Computed values

A Ru interstitial (Ru<sub>i</sub>) in c-silicon (charge -1, spin 1/2, about D2d symmetry, nucleus: Ru with 10 Si at 2.44 to 2.73 Å, part of the defect and with the most spin) was studied in DD-PBE0 on HSE06 geometries (remark: transition-metal guests' couplings missed their lab check; the orbital term is left out, and may be large), where its ¹⁰¹Ru Fermi-contact hyperfine parameter equals 41.6 MHz and its b(¹⁰¹Ru) [A∥ = a + 2b] equals 14.6 MHz.
A Ru substitutional on Hf (RuHf) in monoclinic hafnium oxide in #14 (charge -1, spin 1/2, about C1 symmetry, nucleus: Ru with 6 O at 1.99 to 2.23 Å, part of the defect and with the most spin) was studied in DD-PBE0 on HSE06 geometries (remark: transition-metal guests' couplings missed their lab check; the orbital term is left out, and may be large), where its ¹⁰¹Ru Fermi-contact hyperfine parameter equals 75.5 MHz and its b(¹⁰¹Ru) [A∥ = a + 2b] equals -29.8 MHz.